Within r2SCAN+rVV10, an unsupported 5-cation-layer ZrO2 (010) slab cleaved from the monoclinic P21/c phase (clean surface) (remark: not checked against measurements; it may have no barrier to the lower form; only metastable; the k-mesh can miss a band edge) is found to have an E_vac − E_VBM at the surface with the higher E_vac of 7.77 eV, an IP (surface with the lower vacuum level) of 7.62 eV, an electron affinity χ on the side with the higher vacuum level of 4.17 eV, an electron affinity of the surface with the lower vacuum level of 4.02 eV and a calculated band gap E_g (counting any surface states) of 3.60 eV.
a Pca2_1 Hf0.5Zr0.5O2 (110) slab in vacuum (8 cation layers) (bare slab strained biaxially to +1.5%, with c as the polar axis and Hf planes alternating with Zr planes) was studied in one-shot HSE06 on r2SCAN+rVV10 orbitals and geometries (remark: not checked against measurements; the k-mesh can miss a band edge), where its mean ionization potential (IP) of the top and bottom surfaces equals 6.74 eV, its χ (mean of both faces) equals 1.43 eV and its calculated band gap E_g (counting any surface states) equals 5.30 eV.
Within HSE06 on r2SCAN+rVV10 geometries, an unsupported 6-cation-layer HfO2 (010) slab cleaved from the monoclinic P21/c phase (1 NH3(ads) per side per cell, cell area 26 Å²) (remark: this method missed its lab check; sensitive to the arrangement of H; the k-mesh can miss a band edge) is found to have an ionisation potential from the bulk valence band maximum averaged over the two faces of 7.36 eV.